Simulation summary

Fr3CsBr4Cl4 (Amm2) by DFT-PBEsol -> density ρ 4.224 g cm⁻³, mean NN distance 2.890 Å, lattice parameter a 6.814 Å, b lattice parameter 6.814 Å, c lattice constant 21.39 Å, average bond length from Fr to its 5 closest atoms 3.489 Å